Calculated properties

Crystal & Space group & Theory & Heat of formation [eV per atom] \\
\hline
RbBa$_2$InS$_4$ & Ama2, #40 & r2SCAN meta-GGA & -1.72 \\
HoIrAl & Pnma, #62 & GGA-PBE & -0.96 \\
AuGaCl4 & P-1 & rev-vdW-DF2 & -0.89 \\
Zr$_2$Nb$_3$Si$_4$ & P2$_1$/c, #14 & r2SCAN meta-GGA & -0.92 \\
CsAlI$_4$ (cesium tetraiodoaluminate) & P2$_1$2$_1$2$_1$, #19 & r2SCAN meta-GGA & -1.19 \\
KCaOsO$_4$ & P4/nmm, #129 & r2SCAN meta-GGA & -1.95 \\
AgGaB$_4$S$_8$ & P$\bar{4}$, #81 & r2SCAN meta-GGA & -0.43 \\
K$_2$MgCrF$_6$ & P4/mmm, #123 & r2SCAN+U & -3.22 \\